When Ta2Te3 (space group C2/m) is calculated with r2SCAN+rVV10, the minimum tantalum–tellurium bond distance d_min is 2.78 Å.
When AgCrF6 (space group #2) is calculated with r2SCAN+U, the minimum chromium–fluorine bond distance d_min is 1.78 Å and the minimum silver–fluorine bond distance d_min is 2.10 Å.
We ran r2SCAN+rVV10 on K2LaCl5 (space group #62) and found that its minimum lanthanum–chlorine bond distance d_min is 2.80 Å and its minimum potassium–chlorine bond distance d_min is 3.13 Å.
We ran r²SCAN on Sc3Hf5N8 (space group #166) and found that its minimum hafnium–nitrogen bond distance d_min is 2.24 Å and its minimum scandium–nitrogen bond distance d_min is 2.27 Å.
We ran r²SCAN on LaIrP (space group #109) and found that its minimum iridium–phosphorus bond distance d_min is 2.39 Å and its minimum lanthanum–iridium bond distance d_min is 3.11 Å.
We ran r2SCAN+U on LuWO4 (space group #88) and found that its minimum tungsten–oxygen bond distance d_min is 1.87 Å and its minimum lutetium–oxygen bond distance d_min is 2.25 Å.
When BaCaMgAs2 (space group Cmc21) is calculated with r2SCAN+rVV10, the minimum magnesium–arsenic bond distance d_min is 2.64 Å, the minimum calcium–arsenic bond distance d_min is 2.96 Å and the minimum barium–arsenic bond distance d_min is 3.32 Å.
We ran r²SCAN on CaZn2WN4 (space group Pmn21) and found that its minimum tungsten–nitrogen bond distance d_min is 1.86 Å, its minimum zinc–nitrogen bond distance d_min is 2.03 Å and its minimum calcium–nitrogen bond distance d_min is 2.31 Å.
We ran r2SCAN+rVV10 on NpOI (space group P4/nmm) and found that its minimum neptunium–oxygen bond distance d_min is 2.33 Å and its minimum neptunium–iodine bond distance d_min is 3.40 Å.
When BiInS3 (space group Ama2) is calculated with r2SCAN+rVV10, the minimum indium–sulfur bond distance d_min is 2.55 Å and the minimum bismuth–sulfur bond distance d_min is 2.67 Å.
When Sc10RuAg3 (space group #194) is calculated with r²SCAN, the minimum scandium–ruthenium bond distance d_min is 2.58 Å and the minimum scandium–silver bond distance d_min is 2.86 Å.
We ran r²SCAN on Lu2Si2O7 (space group #96) and found that its minimum silicon–oxygen bond distance d_min is 1.62 Å and its minimum lutetium–oxygen bond distance d_min is 2.16 Å.